Calculated properties

We ran r2SCAN meta-GGA on orthorhombic V3CrAl2 (Cmmm) (remark: metallic, and in good metals electrons carry most of the heat) and found that its B/G ratio is 1.38, its longitudinal elastic wave velocity (vl) is 6.47 km s⁻¹, its shear-wave speed cs is 3.92 km s⁻¹, its average sound velocity is 4.34 km s⁻¹, its characteristic Debye temperature Θ is 532 K and its lower limit of lattice thermal conductivity is 1.4 W/mK. We ran r2SCAN+U on monoclinic Fe3OF5 (P21) and found that its Néel transition temperature is 123 K, its magnetic transition temperature from mean-field theory (MFT) is 394 K and its Curie–Weiss temperature is -418 K. We ran r2SCAN+rVV10 on tetragonal Ba2Sc2Bi2S (I4/mmm) and found that its log-log slope of magnetic moment versus volume is 2.10 and its hydrostatic bulk modulus is 43.4 GPa. When monoclinic LaCuSnS3 (P21/m) is calculated with r2SCAN meta-GGA, the principal EFG component Vzz at the La site is 4.89 ×10²¹ V/m², the (Vxx − Vyy)/Vzz at the La site is 0.79, the abs(CQ) for La is 24.4 MHz, the highest nuclear quadrupole resonance frequency of lanthanum is 4.88 MHz, the principal EFG component Vzz at the Cu site is 1.84 ×10²¹ V/m² and the (Vxx − Vyy)/Vzz at the Cu site is 0.94. When CaRh2GaGe (I4mm) is calculated with r2SCAN meta-GGA, the atomic volume is 18 Å3/atom. When NaMnInF6 (P42nm) is calculated with r2SCAN+U, the principal EFG component Vzz at the Na site is 0.61 ×10²¹ V/m², the (Vxx − Vyy)/Vzz at the Na site is 0.83, the abs(CQ) for Na is 1.54 MHz, the highest nuclear quadrupole resonance frequency of sodium is 0.853 MHz, the principal EFG component Vzz at the Mn site is 2.09 ×10²¹ V/m² and the (Vxx − Vyy)/Vzz at the Mn site is 0.20. When rhombohedral K5AlGe8 (R-3m) is calculated with r2SCAN + SOC, the spin-splitting energy ΔE (VB) is 0.00 meV, the α (VB spin splitting) is 0.00 eV Å, the CB spin splitting is 0.00 meV and the CB spin-splitting coefficient α is 0.00 eV Å. When tetragonal magnesium thioaluminate (I-4) is calculated with r2SCAN meta-GGA, the me* is 0.46 m0.